Simulation summary

Task: estimate the r2SCAN+rVV10 result for trigonal CsY3Sc2Zr3N9 [P3m1].
Answer: bulk modulus 170 GPa

Q: What does r2SCAN give for tetragonal ZrTc4Ge2 [P42/mnm]?
A: The bulk modulus is 228 GPa.

Q: What does r2SCAN give for monoclinic Fe3Al8 [C2/c]?
A: The bulk modulus is 114 GPa.

Q: What does r2SCAN+rVV10 give for tetragonal Cs3Ga2AlTe6 [I4/mcm]?
A: The bulk modulus is 21 GPa.

Q: What does r2SCAN give for cubic Lu3InO6 [Ia-3]?
A: The bulk modulus is 163 GPa.

Task: estimate the r2SCAN result for rhombohedral Tl4RhNb3O14 [R-3m].
Answer: bulk modulus 157 GPa

Q: What does r2SCAN give for Nb3Re2Sb2 [I4/mmm]?
A: The bulk modulus is 52 GPa.

Q: What does r2SCAN+rVV10 give for rhombohedral NaIrS2 [R-3m]?
A: The bulk modulus is 81 GPa.

Q: What does r2SCAN give for NbPd17Au7Zn11Al12 [P3m1]?
A: The bulk modulus is 157 GPa.

Q: What does r2SCAN give for La3CmW6O24 [P1]?
A: The bulk modulus is 65 GPa.

Q: What does r2SCAN+rVV10 give for PSeBr [P21/c]?
A: The bulk modulus is 11 GPa.

Q: What does r2SCAN give for hexagonal Sm3IrIn5 [P-62m]?
A: The bulk modulus is 75 GPa.